Formula; Space group; Case; Functional; Remark; Result
SiGe₃H; -; 2D form; HSE06 hybrid DFT; -; calculated band gap 1.1 eV
FeS; P4/nmm, No. 129; 2D form, layer count 5; r2SCAN meta-GGA; doubtful; density of states within about 0.2 eV of the Fermi level 0.481 states/eV per atom
CsCl-type RbBr (110); Pm3̄m, No. 221; 8.6 Å thick layer; PBE+D4; -; ionization potential 5.1 eV
SnGeO4; P2; -; DFT (PBE); -; "density 4.323 g/cm³; mean distance to the nearest neighbour 1.822 Å; lattice constant a 6.024 Å; lattice constant b 5.214 Å; lattice constant c 9.368 Å; β of the conventional cell 90.39 °"
CdO; -; (101̄0)-oriented slab, about 12 Å thick, with magnesium in place of the outermost cadmium; vdW-DF-C09; -; electron affinity 4.4 eV
HfPtSi; Pnma, No. 62; neutral Pt vacancy defect (VPt), 24-atom simulation cell, with respect to the elemental phases; PET-MAD-S 1.6+D3(BJ) (machine-learned potential); -; defect formation energy 3.2 eV
SnGeS₂; Pmc2₁, No. 26; 2D form, 1 monolayer; rev-vdW-DF2; doubtful; mean electron mass 1.08 electron masses
Ti₅Se₄; I4/m, No. 87; neutral interstitial Ti (Tiᵢ), 27-atom simulation cell, Ti-rich chemical potentials; PET-OMAD-S (machine-learned potential); -; defect formation energy 0.7 eV
Mo4S2Se3Te3; P3m1; -; DFT-LDA; -; calculated gap between filled and empty levels 0.019 eV
BiSb₃Se₂Te₄; -; Ge substituting for Sb (GeSb) (site 1 of 3) in a sheet, 1/6 substitution; PET-OMat-S (machine-learned potential); -; substitution energy 0.2 eV
PrHg₂ (112̄0); P6/mmm, No. 191; 5.1 Å thick layer; DFT (PBE); not the ground state; net moment 1.1 μB per atom
TaZrTe₂S₂; P2/m, No. 10; -; PET-OMat-S (machine-learned potential); doubtful: it includes the strain energy of another functional's geometry; energy of formation -0.9 eV per atom